| Compound | Symmetry | Functional | Computed direct gap E_g^dir [eV] |
|---|---|---|---|
| F6 Li2 Ru1 | P42/mnm | HSE | 2.69 |